DFT results

| Compound | Symmetry | Theory | Remark | Result |
|---|---|---|---|---|
| ordered Mg0.5Zn0.5Lu | P4/mmm, No. 123 | vdW-DF2 | - | elastic stiffness c13 42.75 GPa; elastic stiffness c33 53.99 GPa; elastic stiffness c44 41.72 GPa; ν_VRH 0.293; longitudinal wave velocity of the polycrystalline aggregate 3.268 km/s; polycrystalline transverse sound velocity 1.768 km/s |
| Mo3 S5 Te3 Zr1 | P3m1, No. 156 | HSE06+D3(BJ) | - | elastic stiffness c13 17.31 GPa; elastic stiffness c33 94.70 GPa; elastic stiffness c44 27.31 GPa; largest local spin magnetic moment μ_spin 0.351 μB; ν_VRH 0.250 |
| Cu1 Pt1 Sr2 | R3m, No. 160 | r2SCAN meta-GGA | - | elastic stiffness c13 9.27 GPa; elastic stiffness c33 31.12 GPa; elastic stiffness c44 4.82 GPa; ν_VRH 0.321; longitudinal wave velocity of the polycrystalline aggregate 2.746 km/s; polycrystalline transverse sound velocity 1.411 km/s |
| Si5 Sn1 | I-4m2, No. 119 | BEEF-vdW | - | elastic stiffness c13 49.14 GPa; elastic stiffness c33 131.9 GPa; elastic stiffness c44 62.69 GPa; ν_VRH 0.218; calculated Vickers hardness (empirical relation) 8.010 GPa; longitudinal wave velocity of the polycrystalline aggregate 6.822 km/s |
| Hg1 S4 Se4 Zn7 | P3m1, No. 156 | DFT (PBEsol) | - | elastic stiffness c13 42.90 GPa; elastic stiffness c33 129.7 GPa; elastic stiffness c44 23.63 GPa; ν_VRH 0.320; longitudinal wave velocity of the polycrystalline aggregate 4.444 km/s; polycrystalline transverse sound velocity 2.289 km/s |
| Ag1 Bi2 O6 Ru1 | R3, No. 146 | DFT (PBEsol) | - | elastic stiffness c13 57.95 GPa; elastic stiffness c33 58.87 GPa; elastic stiffness c44 28.54 GPa; largest local spin magnetic moment μ_spin 0.296 μB; ν_VRH 0.372; longitudinal wave velocity of the polycrystalline aggregate 3.497 km/s |
| Cu1 Pd1 Sb2 | P-3m1, No. 164 | DFT (PBEsol) | - | elastic stiffness c13 73.45 GPa; elastic stiffness c33 176.2 GPa; elastic stiffness c44 37.20 GPa; ν_VRH 0.363; longitudinal wave velocity of the polycrystalline aggregate 4.102 km/s; polycrystalline transverse sound velocity 1.904 km/s |
| Au6 Mo1 Zn1 | P4/mmm, No. 123 | DFT (PBEsol) | - | elastic stiffness c13 147.5 GPa; elastic stiffness c33 177.0 GPa; elastic stiffness c44 37.99 GPa; largest local spin magnetic moment μ_spin 1.989 μB; ν_VRH 0.432; longitudinal wave velocity of the polycrystalline aggregate 3.309 km/s |
| Al2 B2 Ga1 N5 | R3m, No. 160 | DFT (PBEsol) | - | elastic stiffness c13 101.7 GPa; elastic stiffness c33 614.1 GPa; elastic stiffness c44 113.1 GPa; ν_VRH 0.287; calculated Vickers hardness (empirical relation) 17.73 GPa; longitudinal wave velocity of the polycrystalline aggregate 9.839 km/s |
| Cu1 La2 Li1 O2 Se2 | P-4m2, No. 115 | DFT (PBEsol) | - | elastic stiffness c13 50.20 GPa; elastic stiffness c33 92.09 GPa; elastic stiffness c44 41.68 GPa; ν_VRH 0.258; longitudinal wave velocity of the polycrystalline aggregate 4.605 km/s; polycrystalline transverse sound velocity 2.630 km/s |
| K1 Sb1 Sn1 | R3m, No. 160 | DFT (PBEsol) | - | elastic stiffness c13 12.30 GPa; elastic stiffness c33 36.57 GPa; elastic stiffness c44 13.28 GPa; ν_VRH 0.243; longitudinal wave velocity of the polycrystalline aggregate 3.151 km/s; polycrystalline transverse sound velocity 1.836 km/s |
| As1 Ba1 Mn1 | P4/nmm, No. 129 | HSE06 hybrid DFT | doubtful: it relaxed to a cell whose proportions differ from the given one's by over 8% | elastic stiffness c13 9.89 GPa; elastic stiffness c33 25.38 GPa; elastic stiffness c44 6.83 GPa; largest local spin magnetic moment μ_spin 4.393 μB; ν_VRH 0.238 |